Calculated properties

formula & symmetry & system & theory & remark & result \\
\hline
orthorhombic BiAg$_{5}$Se$_{4}$ & #71 & electrons as charge carriers & HSE06 + spin-orbit coupling & - & Seebeck coefficient at 600 K (doping 1e+18 per cm³) -87 μV/K; Seebeck coefficient at 600 K (doping 1e+19 per cm³) -310 μV/K; Seebeck coefficient at 600 K (doping 1e+20 per cm³) -153 μV/K; Seebeck coefficient at 600 K (doping 1e+21 per cm³) -67 μV/K \\
orthorhombic Sn$_{3}$Co$_{2}$Fe & #51 & - & r²SCAN & - & percent change of axes for 1 percent of volume (a) 0.32; percent change of axes for 1 percent of volume (b) 0.39; percent change of axes for 1 percent of volume (c) 0.29 \\
spinel Sc$_{2}$MnSe$_{4}$ & - & - & r²SCAN & - & rms displacement along one axis at 298 K (Mn) 0.105 Å; rms displacement along one axis at 298 K (Sc) 0.103 Å; rms displacement along one axis at 298 K (Se) 0.098 Å \\
Ga3AlO6 & P-1 & - & r²SCAN & - & band edge's slope at 300 K (valence edge at a fixed lattice) 0.39 meV/K; band edge's zero point shift (valence edge at a fixed lattice) 355 meV; band edge's shift at 300 K (valence edge at a fixed lattice) 413 meV \\
ZrCuSiAs & P4/nmm & - & r²SCAN & - & superconducting temperature at other mu star (0.10) 0.00 K; superconducting temperature at other mu star (0.16) 0.00 K \\
monoclinic BaAs$_{2}$O$_{6}$ & #15 & at 300 kelvin & r²SCAN & - & lattice thermal conductivity 4.0 W/(m K); isotopically pure lattice thermal conductivity 4.0 W/(m K); lattice thermal conductivity in 100 nm grains 3.1 W/(m K); lattice thermal diffusivity 1.9 mm²/s; isochoric heat capacity 2.10 MJ/(m³ K); heat capacity weighted anharmonic linewidth percent of frequency 1.5 \\
orthorhombic HgMg$_{3}$S$_{4}$ & #31 & at 300 kelvin & r²SCAN & - & frequency below which heat is carried in 100 nm grains (50%) 106 cm-1; frequency below which heat is carried in 100 nm grains (90%) 194 cm-1 \\
monoclinic IrCuSr$_{3}$O$_{6}$ & #15 & - & r²SCAN and HSE06 & - & highest polar longitudinal frequency 631 cm-1 \\
triclinic GaPO$_{3}$S & #1 & valence-band holes & HSE06 + spin-orbit coupling & - & Seebeck coefficient at 900 K (doping 1e+18 per cm³) 812 μV/K; Seebeck coefficient at 900 K (doping 1e+19 per cm³) 614 μV/K; Seebeck coefficient at 900 K (doping 1e+20 per cm³) 415 μV/K; Seebeck coefficient at 900 K (doping 1e+21 per cm³) 215 μV/K \\
AuAl$_5$Te$_8$ & P-42m & 600 K & r²SCAN+rVV10 & - & frequency below which heat is carried in 100 nm grains (50%) 57 cm-1; frequency below which heat is carried in 100 nm grains (90%) 275 cm-1 \\
tetragonal Sn$_{2}$ZnMgAs$_{4}$ & #82 & electrons as charge carriers & r²SCAN + spin-orbit coupling & The undoped crystal's own electrons and holes change the coefficient by 10 μV/K or more up to 10¹⁸ per cm³ at 900 K, and the second set's often at heavier doping and lower temperature too. Those values hang on the gap, and on giving electrons and holes the same relaxation time. r2SCAN usually makes a gap too narrow. HSE06 gives these bands a gap of 0.93 eV & Seebeck coefficient at 600 K (doping 1e+18 per cm³) -240 μV/K; Seebeck coefficient at 600 K (doping 1e+19 per cm³) -108 μV/K; Seebeck coefficient at 600 K (doping 1e+20 per cm³) -94 μV/K \\
monoclinic Ca$_{2}$Ba$_{3}$Si$_{2}$N$_{6}$ & #15 & valence-band holes & r²SCAN + spin-orbit coupling & - & Seebeck coefficient at 600 K (doping 1e+18 per cm³) 679 μV/K; Seebeck coefficient at 600 K (doping 1e+19 per cm³) 481 μV/K; Seebeck coefficient at 600 K (doping 1e+20 per cm³) 286 μV/K; Seebeck coefficient at 600 K (doping 1e+21 per cm³) 111 μV/K \\